Calculated properties

| crystal | space group | system | method | remark | defect formation energy at the valence band maximum (q = +2) [eV] | defect formation energy at the valence band maximum (q = 0) [eV] | defect formation energy at the valence band maximum (q = -2) [eV] |
|---|---|---|---|---|---|---|---|
| alpha-As₂Te₃ | #12 | S replacing Te, 4i site, CN = 3 (As), d_avg = 2.82 Å, optimal growth limit for incorporation, with μ_S − μ_S(elemental) = -0.31 eV and μ_Te − μ_Te(elemental) = 0 eV | r2SCAN+rVV10 with HSE06 band edges | not checked against measurements | 0.83 | 0.14 | 1.62 |